Ca3Ti3Cu4 [Cmmm] by r²SCAN => enthalpy of formation -0.06 eV atom⁻¹